Computed values

Task: estimate the DFT-r2SCAN result for Ba2SiH6 (No. 156).
Answer: calculated Kane energy at the minimum direct band gap 5.94 eV and calculated energy of the absorption threshold above the fundamental gap 1.10 eV

Q: What does DFT-r2SCAN give for NaAg2HS2 (No. 156)?
A: The calculated Kane energy at the minimum direct band gap is 2.62 eV and the calculated energy of the absorption threshold above the fundamental gap is 0.05 eV.

Task: estimate the DFT-r2SCAN result for As8O11 (No. 1).
Answer: calculated Kane energy at the minimum direct band gap 0.49 eV

Task: estimate the r2SCAN+D4 result for Ac2Te3Cl (P21/c).
Answer: calculated Kane energy at the minimum direct band gap 7.77 eV

Q: What does DFT-r2SCAN give for ordered GeTe0.5Se0.5 (No. 160)?
A: The calculated Kane energy at the minimum direct band gap is 2.22 eV.

Q: What does r2SCAN+rVV10 give for BaHgTe2 (No. 141)?
A: The calculated Kane energy at the minimum direct band gap is 0.01 eV.

Q: What does r2SCAN+rVV10 give for BaNb2WSe6 (No. 155)?
A: The calculated Kane energy at the minimum direct band gap is 1.47 eV and the calculated energy of the absorption threshold above the fundamental gap is 0.11 eV.

Task: estimate the DFT-r2SCAN result for KCuH3 (No. 139).
Answer: calculated Kane energy at the minimum direct band gap 2.90 eV